First-principles data

| Crystal | Space group | Functional | Band gap E$_{g}$ including spin-orbit coupling (r2SCAN) [eV] |
|---|---|---|---|
| monoclinic C$_{10}$H$_{12}$BN$_{3}$O$_{2}$ | Pc, monoclinic | r2SCAN with spin–orbit coupling | 3.13 |
| monoclinic Cs$_{6}$AgBr$_{5}$ | C2/m, monoclinic | r2SCAN with spin–orbit coupling | 2.87 |
| rhombohedral Li$_{3}$BiS$_{3}$ | R-3, rhombohedral | r2SCAN with spin–orbit coupling | 1.89 |
| tetragonal C$_{16}$H$_{40}$Br$_{6}$Mg$_{4}$O$_{5}$ | I-4, tetragonal | r2SCAN with spin–orbit coupling | 5.71 |
| orthorhombic CsYMgSe$_{3}$ | Cmcm, orthorhombic | r2SCAN with spin–orbit coupling | 2.74 |
| YAgGe2S6 | C2/c | r2SCAN with spin–orbit coupling | 1.81 |
| monoclinic RbBaNbSe$_{4}$ | P2$_{1}$/m, monoclinic | r2SCAN with spin–orbit coupling | 2.01 |
| monoclinic LaSbS$_{3}$ | P2$_{1}$/c, monoclinic | r2SCAN with spin–orbit coupling | 1.82 |
| orthorhombic Ca$_{3}$AlN$_{3}$ | Cmce, orthorhombic | r2SCAN with spin–orbit coupling | 2.49 |
| monoclinic KLi$_{2}$Sc$_{3}$S$_{6}$ | C2/m, monoclinic | r2SCAN with spin–orbit coupling | 1.98 |
| monoclinic C$_{6}$H$_{21}$BN$_{3}$P | Cc, monoclinic | r2SCAN with spin–orbit coupling | 5.20 |
| RbGeI3 | Pm-3m | r2SCAN with spin–orbit coupling | 0.18 |
| monoclinic C$_{10}$H$_{20}$Cl$_{2}$N$_{2}$O$_{2}$Si$_{2}$ | P2$_{1}$/c, monoclinic | r2SCAN with spin–orbit coupling | 4.89 |
| orthorhombic K$_{2}$AgNbS$_{4}$ | Fddd, orthorhombic | r2SCAN with spin–orbit coupling | 2.41 |
| C2H4NaO6P | P2/c | r2SCAN with spin–orbit coupling | 5.64 |
| Cs2AcScTe4 | P2/m | r2SCAN with spin–orbit coupling | 1.22 |
| triclinic Na$_{6}$GaP$_{3}$ | P-1, triclinic | r2SCAN with spin–orbit coupling | 1.56 |
| monoclinic SrS$_{3}$O$_{9}$ | P2$_{1}$, monoclinic | r2SCAN with spin–orbit coupling | 3.74 |
| monoclinic CaSiO$_{3}$ (calcium metasilicate) | C2/m, monoclinic | r2SCAN with spin–orbit coupling | 5.63 |
| tetragonal Ag$_{2}$ZnF$_{8}$ | P4/mcc, tetragonal | r2SCAN with spin–orbit coupling | 1.50 |
| PH4Br | P4/nmm | r2SCAN with spin–orbit coupling | 4.47 |
| orthorhombic Na$_{2}$ZnSiO$_{4}$ (sodium zinc orthosilicate) | Pna2$_{1}$, orthorhombic | r2SCAN with spin–orbit coupling | 3.84 |
| tetragonal CuGa$_{3}$As$_{2}$Te$_{2}$ | P-4m2, tetragonal | r2SCAN with spin–orbit coupling | 0.29 |
| tetragonal Tl$_{6}$SBr$_{4}$ | P4/mnc, tetragonal | r2SCAN with spin–orbit coupling | 1.62 |
| orthorhombic Tl$_{2}$CdGeO$_{4}$ | Pmn2$_{1}$, orthorhombic | r2SCAN with spin–orbit coupling | 1.50 |
| monoclinic AgNb(PO$_{4}$)$_{2}$ | C2/m, monoclinic | r2SCAN with spin–orbit coupling | 1.84 |
| trigonal Y$_{2}$H$_{2}$TeSe | P-3m1, trigonal | r2SCAN with spin–orbit coupling | 1.82 |
| monoclinic YGaO$_{3}$ | C2/c, monoclinic | r2SCAN with spin–orbit coupling | 4.03 |
| Ag3ScCl6 | R-3 | r2SCAN with spin–orbit coupling | 3.03 |
| monoclinic LiUO$_{2}$(BO$_{3}$) | P2$_{1}$/c, monoclinic | r2SCAN with spin–orbit coupling | 2.14 |
| hexagonal Cs$_{2}$K$_{3}$CuAs$_{2}$ | P6$_{3}$/mmc, hexagonal | r2SCAN with spin–orbit coupling | 0.52 |
| PbPdBr6 | C2/c | r2SCAN with spin–orbit coupling | 1.04 |